DFT results

GGA-PBE predicts that CaTi2Sn2 [P4/nmm] (remark: doubtful: it includes the strain energy of another functional's geometry) has a formation energy of -0.1 eV per atom.